Calculated properties

compound & space group & method & mean Bader charge (C) [e] & mean Bader charge (H) [e] & mean Bader charge (B) [e] & mean Bader charge (N) [e] & mean Bader charge (Se) [e] & mean Bader charge (F) [e] \\
\hline
C6H4BF3N2Se & P-1 & r2SCAN+rVV10 & 0.18 & 0.10 & 2.48 & -1.29 & 1.20 & -0.86 \\